First-principles data

crystal	space group	method	result
neighborite (sodium magnesium trifluoride)	-	r2SCAN+rVV10	calculated E_g^dir 8.067 eV
Rh-Au-Ag compound Rh2AuAg	P2/m, #10	AM05	average DOS within approximately ±0.2 eV of the Fermi level 1.371 states/eV per atom; average electron speed at the Fermi level 3.182 10⁵ m/s